DFT-r2SCAN gives intermetallic Ti3In (I4/mmm, No. 139) (uniaxial strain ∥ [001]: +1%) (remark: without LO-TO splitting) a highest phonon wavenumber at q = 0 (without LO–TO splitting) of 272 1/cm.
DFT-PBEsol predicts that MnAlO3 (manganese aluminum oxide) (R-3, No. 148) (remark: not the ground state) has a lowest zone-centre optic mode frequency (negative when imaginary) of -98.67 1/cm.